First-principles data

Formula & Symmetry & Case & Method & Remark & Result \\
\hline
Hf2MnCo3 & R-3m & -1.5% biaxial strain in the (0001) plane & HSE06 & - & D(E) averaged from about 0.2 eV below to about 0.2 eV above E$_F$ 0.413 states/eV per atom; spin polarization near E$_F$ -10.59 %; largest local spin magnetic moment μ$_{spin}$ 3.180 μB \\
TiNi$_2$Pd & P4/mmm, no. 123 & - & mBEEF & - & D(E) averaged from about 0.2 eV below to about 0.2 eV above E$_F$ 0.411 states/eV per atom; ⟨v$_F$⟩ 2.148 10⁵ m/s \\
Ni$_7$AlGe$_2$ & I4/mmm, no. 139 & (001) biaxial strain, ε$_∥$ = +1.5%, ε$_⊥$ = 0 & PBEsol & - & D(E) averaged from about 0.2 eV below to about 0.2 eV above E$_F$ 0.452 states/eV per atom; elastic strain energy 6.134 meV per atom; average in-plane stress (tensile positive) 5.264 GPa \\
IrB & Cmcm, no. 63 & - & rev-vdW-DF2 & - & D(E) averaged from about 0.2 eV below to about 0.2 eV above E$_F$ 0.121 states/eV per atom \\
NbV$_5$ & P-3m1, no. 164 & - & OFR2 & - & D(E) averaged from about 0.2 eV below to about 0.2 eV above E$_F$ 1.603 states/eV per atom \\
AgCu$_8$ & P-31m, no. 162 & +1% [1-100] uniaxial strain & PBEsol & doubtful: the k-mesh, or the interpolation on it, may be too coarse & D(E) averaged from about 0.2 eV below to about 0.2 eV above E$_F$ 0.267 states/eV per atom \\
Mg2GaAl2 & P2/m & - & r2SCAN & - & D(E) averaged from about 0.2 eV below to about 0.2 eV above E$_F$ 0.343 states/eV per atom \\
MgIrZn2O6 & R3 & at 15 GPa & r2SCAN & - & D(E) averaged from about 0.2 eV below to about 0.2 eV above E$_F$ 0.586 states/eV per atom \\
BaLuCuAlO5 & P4mm & - & PBEsol & - & D(E) averaged from about 0.2 eV below to about 0.2 eV above E$_F$ 0.084 states/eV per atom \\
Zr2B3 & Cmcm & -1% uniaxial strain along [001] & r2SCAN & - & D(E) averaged from about 0.2 eV below to about 0.2 eV above E$_F$ 0.356 states/eV per atom; elastic strain energy 1.736 meV per atom; uniaxial stress (tension positive) -4.901 GPa \\
PdTe5 & C2/m & +1% biaxial strain in the (001) plane & rSCAN & - & D(E) averaged from about 0.2 eV below to about 0.2 eV above E$_F$ 0.135 states/eV per atom \\
YCrRh$_6$ & P4/mmm, no. 123 & - & N12 & - & D(E) averaged from about 0.2 eV below to about 0.2 eV above E$_F$ 0.908 states/eV per atom \\